First-principles data

[r²SCAN+rVV10] pyridine adsorbed on bare bixbyite In2O3(111), coverage 0.56 per nm², intact: deformation energy of the surface = 0.20 eV, deformation energy of the adsorbate = 0.03 eV, interaction energy of the deformed adsorbate and surface = -1.63 eV, nonlocal dispersion term of the adsorption energy = -0.40 eV
[r²SCAN+rVV10] HfCp(NMe2)3 adsorbed on Si0.5Ge0.5(100)-(2×1), with one Cl on each dimer atom, molecular adsorption, coverage 0.82 nm⁻² (remark: the gap nearly closes, so it's sensitive to the cell and method; one random arrangement of the alloy): deformation energy of the surface = 0.01 eV, deformation energy of the adsorbate = 0.03 eV, interaction energy of the deformed adsorbate and surface = -0.64 eV, nonlocal dispersion term of the adsorption energy = -0.48 eV
[r²SCAN+rVV10] HCl adsorption complex on OH-covered amorphous HfO2, with 6.7 OH groups/nm², molecular adsorption, coverage 0.84 nm⁻² (remark: one small patch, and a learned potential made the glass; at best metastable, as a reacted form is lower in r2SCAN+rVV10): deformation energy of the surface = 0.14 eV, deformation energy of the adsorbate = 0.22 eV, interaction energy of the deformed adsorbate and surface = -0.94 eV, nonlocal dispersion term of the adsorption energy = -0.11 eV, zero-point energy change on adsorption = 0.04 eV, highest harmonic wavenumber of the adsorbate = 1440 cm-1
[r²SCAN+rVV10] ZnMe2 adsorbed on α-quartz SiO2(0001) with 9.7 geminal silanols per nm², molecular adsorption, coverage 0.70 nm⁻²: deformation energy of the surface = 0.02 eV, deformation energy of the adsorbate = 0.01 eV, interaction energy of the deformed adsorbate and surface = -0.48 eV, nonlocal dispersion term of the adsorption energy = -0.23 eV